Computed values

Task: estimate the r²SCAN+rVV10 result for neutral H in an interstitial position (H_i) in potassium metaniobate (space group #38) (relative to the pure elements, supercell of 30 atoms) (remark: doubtful: it includes the strain energy of another functional's geometry).
Answer: defect formation energy 0.41 eV

Task: estimate the PBEsol result for a neutral O monovacancy (V_O) (next to 3 Cd and 1 Mg) in MgCd2ZnO4 (space group #6) (relative to the pure elements, supercell of 32 atoms).
Answer: defect formation energy 2.82 eV